First-principles data

HSE06 on r2SCAN+rVV10 geometries run on wurtzite AlN with 16.7% Be and 16.7% Hf on the cation sublattice, zero external stress, single Al32Be8Hf8N48 SQS cell, lowest-lying free (unconstrained) switching path found, 48-f.u. cell finished: calculated band gap Eg (at the transition state) = 3.71 eV
r²SCAN run on a-InGaZnO (In:Ga:Zn = 2:1:1), O atom (bonded to 4 In; 3.04 Å from the defect) at interstitial H (charge -1; as a hydroxyl; nearest metals In at 2.4 Å, In at 2.6 Å, Zn at 2.6 Å, In at 2.6 Å and In at 3.3 Å) (remark: not checked against measurements; a learned potential made the glass; it may ionize in a larger cell; metals trap two of the electrons, and in HSE06 such forms are almost never as stable as charge +1; without the cell's charged background, about 0.2 eV higher per unit of positive charge; with the core hole its sign may differ) finished: initial-state O 1s core-level binding energy shift relative to the O average in the defect-free film = 0.03 eV, initial-state chemical shift of the O 1s XPS binding energy from the same atom's defect-free value = -0.30 eV
r2SCAN ΔSCF on HSE06 geometries run on amorphous ZrO2 film on amorphous Al2O3, O atom (bonded to 3 Al at 1.75 to 1.98 Å; 4.5 Å from the defect's centre; 1.9 Å into the amorphous Al2O3 from the interface) at an O vacancy (charge 0; 0.6 Å into the amorphous ZrO2 from the interface) in a stack (remark: atoms' shifts narrowly missed their lab check; one small model of the interface; includes this model's interface dipole) finished: O 1s core-electron binding energy shift (ΔCEBE), zeroed at the interior average of the amorphous ZrO2 film without the defect = 1.01 eV
PBEsol ΔSCF on HSE06 geometries run on amorphous SiO2 film on amorphous InGaZnO4, O atom (bonded to 1 H at 0.98 Å, 1 Ga at 1.86 Å and 1 In at 2.10 Å; bonded to the added H; 1.3 Å into the amorphous InGaZnO4 from the interface) at an O vacancy with added 2 H (charge +4; 0.8 Å into the amorphous SiO2 from the interface) in a stack (remark: atoms' shifts narrowly missed their lab check; one small model of the interface; includes a wider rearrangement of the stack; the passivant doesn't stay bonded at the defect) finished: O 1s core-level shift relative to the same atom in the defect-free structure = 2.47 eV, initial-state term of ΔEB(O 1s) relative to the same atom in the defect-free model = 1.78 eV, final-state contribution to the O 1s core-level shift relative to the same atom without the defect = 0.69 eV